r2SCAN+rVV10 predicts that N_1 on Pt(100) (remark: not checked against measurements) has an adsorption energy referenced to the isolated gas-phase atom (negative if bound) of -4.528 eV. BEEF-vdW on rev-vdW-DF2 geometries gives an ordered monolayer of the carboxylic acid C13H26O2 (R-COOH → RCOO* + ½ H2, R = dodecyl) on bare WC(0001), ending in W (areal density 5.47 nm⁻², 2-molecule supercell) (remark: not checked against measurements; a carboxylate has bent over, and binds through its carbon too) a monolayer formation energy per molecule from the uncoated substrate and the vapor (negative values favorable) of -2.09 eV. rev-vdW-DF2 gives an ordered monolayer of C6H6O (R-OH → RO* + H*, R = phenyl, H* on a surface anion) on clean (1-102) facet of α-phase Al2O3 (areal density 4.11 nm⁻², 2-molecule supercell) (remark: not checked against measurements) a monolayer formation energy per molecule from the uncoated substrate and the vapor (negative values favorable) of -2.10 eV and a reaction energy per unit area relative to the uncoated surface and gas-phase molecules (negative = favorable) of -8.6 eV/nm². optB88-vdW on rev-vdW-DF2 geometries gives an ordered monolayer of the amine C12H27N (R-NH2 → RNH2*, R = dodecyl) on clean tetragonal W2N(001) with the β-Mo2N structure (areal density 3.64 nm⁻², 2-molecule supercell) (remark: not checked against measurements; noisy by about 0.05 eV) a surface work function prior to functionalisation of 4.24 eV. optB88-vdW//rev-vdW-DF2 gives the dissociation of adsorbed O3 into adsorbed O2 and O on PF3-precovered Ir(111) (2.9 PF3 per nm²) (slab area 1.03 × 10⁻¹⁴ cm² per cell) (remark: not checked against measurements; a stray imaginary mode, so a lower structure may lie near; an adsorbed state may be short-lived; it may split as it lands) a reaction energy E_rxn, non-interacting separate adsorbates of -2.09 eV. HSE06 gives vanadium incorporated in place of tin in a single 1T-SnS2 layer in vacuum (remark: a hybrid suits the metal reservoir poorly; a lower bound, as the guest's own compounds aren't counted; not checked against measurements) a formation energy of the neutral defect under Sn-rich conditions, with μ_V referenced to bcc V of -1.19 eV and a formation energy of the neutral defect under S-rich conditions, with μ_V referenced to bcc V of -2.55 eV. DD-r2SCAN gives Sc on Si's site next to Si on C's site in 4H-SiC (P63mc) (in its lowest form at each charge) (remark: not checked against measurements) a lowest eigenvalue of the elastic dipole tensor in charge state 0 (positive for lattice expansion) of 13.8 eV, a middle principal value of the elastic dipole tensor Pij at q = 0 (positive = expands the crystal) of 44.0 eV and an elastic dipole tensor, max. principal value (q = 0, > 0 for expansion) of 44.0 eV. r2SCAN+rVV10 predicts that a free-standing (0001) film of 6 cation layers cut from wurtzite (P63mc) ZnO (2×2 cell, with 3 × (NH2⁻ added on the positive face and H⁺ added on the negative face) per 36 Å² cell) (remark: not checked against measurements; the relaxation didn't fully converge) has a mean nearest-neighbor cation–anion distance in cation layer 1 from the polarization's positive face of 2.057 Å, a mean nearest-neighbor cation–anion distance in cation layer 2 from the polarization's positive face of 1.974 Å, a mean nearest-neighbor cation–anion distance in cation layer 3 from the polarization's positive face of 1.975 Å, a mean nearest-neighbor cation–anion distance in cation layer 4 from the polarization's positive face of 1.975 Å, a mean nearest-neighbor cation–anion distance in cation layer 5 from the polarization's positive face of 1.978 Å and a mean nearest-neighbor cation–anion distance in cation layer 6 from the polarization's positive face of 1.970 Å.